First-principles data

low-density a-InGaZnO4 (ρ = 5.24 g/cm³), In atom (bonded to 4 O; 3.94 Å from the defect) at an O vacancy (charge 0; the missing O was bonded to 1 In, 1 Ga and 1 Zn; nearest metals Zn at 1.7 Å, In at 1.7 Å, Ga at 2.8 Å, In at 3.1 Å and Ga at 3.3 Å); LAK on r²SCAN geometries (remark: such values missed their lab check, which had only other elements; a learned potential made the glass; the sign means little, as η is near 1); indium-115 quadrupolar coupling C_Q 278 MHz
In-Ga-Zn oxide (amorphous, 10:1:1 metal atomic ratio), In atom (bonded to 5 O; 2.59 Å from the defect) at an O vacancy (charge +2; the missing O was bonded to 4 In; nearest metals In at 2.1 Å, In at 2.4 Å, In at 2.6 Å, In at 2.6 Å and Zn at 3.4 Å); HSE06 on r²SCAN geometries (remark: such values missed their lab check, which had only other elements; a learned potential made the glass); indium-115 quadrupolar coupling C_Q -403 MHz